At the HSE06 on r2SCAN geometries level, an O atom (bonded to 1 Ga and 2 Zn at 1.79 to 1.99 Å) in low-density amorphous structure of InGaZnO4 at 5.53 grams per cubic centimetre (melt-quench model no. 3, without defects) (remark: such values missed their lab check; a learned potential made the glass) shows a quadrupole coupling C_Q of ¹⁷O of 5.08 MHz.